Ga2 Sn1 Te1 (I-42d, no. 122) by r2SCAN+rVV10 → atomic volume 30 Å3/atom
Ag3 P1 Se4 (R3, no. 146), spin-unpolarized by r2SCAN+rVV10 → atomic volume 24 Å3/atom
Mg2ZnF6 (P42/mnm) by DFT (r2SCAN) → atomic volume 11 Å3/atom
Cu4 La9 O18 Pd5 (P4/mmm, no. 123) by DFT (r2SCAN) → atomic volume 14 Å3/atom